Ag2LaSrGe2 (P-3m1, No. 164) | SevenNet-0 (machine-learned potential) | formation energy -0.6 eV per atom
NiRuSc2 (Fm-3m, No. 225) | MS2 | formation energy -0.5 eV per atom
GaAl2P3 (Cmc21) | r2SCAN | formation energy -0.7 eV per atom
Hf4AuSiC2 (P-6m2) | r2SCAN | formation energy -0.8 eV per atom
Sr2HfSnO6 (C2/m) | PBEsol | formation energy -2.9 eV per atom
Nb6RhAu (Pm-3) | PET-OMAD-S (machine-learned potential) | formation energy -0.2 eV per atom
ordered Sr0.5Ca0.5PbO3 (Pmc21, No. 26) | SevenNet-l3i5 (machine-learned potential) | formation energy -1.7 eV per atom
TaYAs (I4/mmm, No. 139) | r2SCAN | formation energy -0.9 eV per atom